At the r2SCAN with HSE06 band edges level, a native Sr interstitial (Srᵢ) in Sr₃BN₃ [P4/mmm, tetragonal] (in the growth that favours it most) (remark: further charges may be stable) shows a defect formation energy with EF halfway between the VBM and CBM of 3.83 eV.
At the r2SCAN with HSE06 band edges level, interstitial Zr in Hf7ZrO16 [P-1] (remark: further charges may be stable) shows a no. of unpaired e⁻ (charge +4) of 0.00, a no. of unpaired e⁻ (charge +3) of 1, a no. of unpaired e⁻ (charge +2) of 0.00, a no. of unpaired e⁻ (charge +1) of 1 and a no. of unpaired e⁻ (charge 0) of 0.00.